Computed values

When a-AlHfLaYOxNy (Al:Hf:La:Y = 44:24:21:11, O:N = 70:30) is calculated with r2SCAN with HSE06's shift (remark: a learned potential made the glass), the calculated Tauc bandgap E_g is 4.04 eV and the n (λ = 633 nm) is 2.080. When a-Hf0.64Mg0.36O1.64 is calculated with r2SCAN with HSE06's shift (remark: a learned potential made the glass), the calculated Tauc bandgap E_g is 5.61 eV and the n (λ = 633 nm) is 1.962. When amorphous Ge38As31Se31 is calculated with r2SCAN with HSE06's shift (remark: a learned potential made the glass; this method failed a lab check: Tauc gap, between like materials), the calculated Tauc bandgap E_g is 0.671 eV. We ran r2SCAN with HSE06's shift on a-Sn0.55In0.19Zr0.18Al0.08O1.865 (remark: a learned potential made the glass) and found that its calculated Tauc bandgap E_g is 2.92 eV and its n (λ = 633 nm) is 2.053. We ran r2SCAN with HSE06's shift on amorphous Zr67Al33 oxide (remark: a learned potential made the glass) and found that its calculated Tauc bandgap E_g is 5.29 eV and its n (λ = 633 nm) is 2.046. We ran r2SCAN with HSE06's shift on amorphous Ge32As29Se39 (remark: a learned potential made the glass; this method failed a lab check: Tauc gap, between like materials) and found that its calculated Tauc bandgap E_g is 1.05 eV. When a-SiOxNy (O:N = 62:38) is calculated with r2SCAN with HSE06's shift (remark: a learned potential made the glass), the calculated Tauc bandgap E_g is 5.50 eV and the n (λ = 633 nm) is 1.731. When a-Sn0.73Zr0.27O2 is calculated with r2SCAN with HSE06's shift (remark: a learned potential made the glass), the calculated Tauc bandgap E_g is 3.15 eV and the n (λ = 633 nm) is 2.051. We ran r2SCAN with HSE06's shift on a-In0.52Sn0.29W0.19O1.93 (remark: a learned potential made the glass) and found that its calculated Tauc bandgap E_g is 3.17 eV and its n (λ = 633 nm) is 2.075. We ran r2SCAN with HSE06's shift on amorphous Ge44As20Te36 (remark: a learned potential made the glass; this method failed a lab check: Tauc gap, between like materials) and found that its calculated Tauc bandgap E_g is 0.438 eV. When a-SiYOxNy (Si:Y = 87:13, O:N = 46:54) is calculated with r2SCAN with HSE06's shift (remark: a learned potential made the glass), the calculated Tauc bandgap E_g is 4.65 eV and the n (λ = 633 nm) is 1.855. When amorphous Hf61Ta26Al13 oxide is calculated with r2SCAN with HSE06's shift (remark: a learned potential made the glass), the calculated Tauc bandgap E_g is 4.86 eV and the n (λ = 633 nm) is 2.098. When a-Ge0.47As0.16Se0.37 is calculated with r2SCAN with HSE06's shift (remark: a learned potential made the glass; this method failed a lab check: Tauc gap, between like materials), the calculated Tauc bandgap E_g is 0.697 eV. When a-Ti0.38Zr0.3Nb0.19Si0.13O2.095 is calculated with r2SCAN with HSE06's shift (remark: a learned potential made the glass), the calculated Tauc bandgap E_g is 4.22 eV and the n (λ = 633 nm) is 2.170. When amorphous Zr61Hf39 oxynitride with 50% N is calculated with r2SCAN with HSE06's shift (remark: a learned potential made the glass), the calculated Tauc bandgap E_g is 2.96 eV and the n (λ = 633 nm) is 2.574. We ran r2SCAN with HSE06's shift on a-Hf0.6Al0.4O1.8 (remark: a learned potential made the glass) and found that its calculated Tauc bandgap E_g is 5.60 eV and its n (λ = 633 nm) is 1.982. We ran r2SCAN with HSE06's shift on a-Ge0.42As0.22Te0.09S0.27 (remark: a learned potential made the glass; this method failed a lab check: Tauc gap, between like materials) and found that its calculated Tauc bandgap E_g is 0.857 eV. We ran r2SCAN with HSE06's shift on amorphous Ta46Hf44Zr10 oxide (remark: a learned potential made the glass) and found that its calculated Tauc bandgap E_g is 4.71 eV and its n (λ = 633 nm) is 2.133. We ran r2SCAN with HSE06's shift on a-Ge0.47Sb0.09Te0.29Se0.15 (remark: a learned potential made the glass; this method failed a lab check: Tauc gap, between like materials) and found that its calculated Tauc bandgap E_g is 0.438 eV. We ran r2SCAN with HSE06's shift on amorphous 41.8La$_2$O$_3$–58.2HfO$_2$ (mol%) (remark: a learned potential made the glass) and found that its calculated Tauc bandgap E_g is 5.25 eV and its n (λ = 633 nm) is 2.066. We ran r2SCAN with HSE06's shift on amorphous Si80B20 oxynitride with 26% N (remark: a learned potential made the glass) and found that its calculated Tauc bandgap E_g is 5.28 eV and its n (λ = 633 nm) is 1.598. We ran r2SCAN with HSE06's shift on a-SiYOxNy (Si:Y = 82:18, O:N = 61:39) (remark: a learned potential made the glass) and found that its calculated Tauc bandgap E_g is 4.99 eV and its n (λ = 633 nm) is 1.799. We ran r2SCAN with HSE06's shift on a-Ge0.13Sb0.51Se0.36 (remark: a learned potential made the glass; this method failed a lab check: Tauc gap, between like materials) and found that its calculated Tauc bandgap E_g is 0.622 eV. We ran r2SCAN with HSE06's shift on a-Sb0.09P0.06Te0.8S0.05 (remark: a learned potential made the glass; this method failed a lab check: Tauc gap, between like materials) and found that its calculated Tauc bandgap E_g is 0.529 eV. We ran r2SCAN with HSE06's shift on a-In0.56Sn0.29W0.15O1.87 (remark: a learned potential made the glass) and found that its calculated Tauc bandgap E_g is 3.00 eV and its n (λ = 633 nm) is 2.058. When a-Ge0.27As0.15Sb0.26Se0.32 is calculated with r2SCAN with HSE06's shift (remark: a learned potential made the glass; this method failed a lab check: Tauc gap, between like materials), the calculated Tauc bandgap E_g is 0.586 eV. We ran r2SCAN with HSE06's shift on a-In0.07Ge0.45Te0.18Se0.3 (remark: a learned potential made the glass; this method failed a lab check: Tauc gap, between like materials) and found that its calculated Tauc bandgap E_g is 0.439 eV. When a-Hf0.8Zr0.2Ox is calculated with r2SCAN with HSE06's shift (remark: a learned potential made the glass), the calculated Tauc bandgap E_g is 5.28 eV and the n (λ = 633 nm) is 2.108. We ran r2SCAN with HSE06's shift on a-Ta0.74Si0.15Zr0.11O2.37 (remark: a learned potential made the glass) and found that its calculated Tauc bandgap E_g is 4.75 eV and its n (λ = 633 nm) is 2.018. We ran r2SCAN with HSE06's shift on a-Hf0.71Zr0.11Lu0.1Al0.08O1.91 (remark: a learned potential made the glass) and found that its calculated Tauc bandgap E_g is 5.49 eV and its n (λ = 633 nm) is 2.049. We ran r2SCAN with HSE06's shift on a-Al0.5La0.31Ti0.19O1.595 (remark: a learned potential made the glass) and found that its calculated Tauc bandgap E_g is 4.70 eV and its n (λ = 633 nm) is 1.912. We ran r2SCAN with HSE06's shift on a-SiBBaOxNy (Si:B:Ba = 62:27:11, O:N = 81:19) (remark: a learned potential made the glass) and found that its calculated Tauc bandgap E_g is 5.48 eV and its n (λ = 633 nm) is 1.604.